At the PBEsol level, SrAlGaB2O7 (R3) (remark: doubtful: the cell and its end members may not have kept one structure) shows an E_mix (ref. SrGa2B2O7 and SrAl2B2O7, both R32) of -1.750 meV/atom.